Simulation summary

Formula, Case, Method, Shortest Te–Ge interatomic distance [Å], 2nd to 4th shortest Te–Ge interatomic distance [Å]
Ge-I, "Te at a substitutional site, charge +1, 1 unpaired electron", r²SCAN, 2.72, 2.73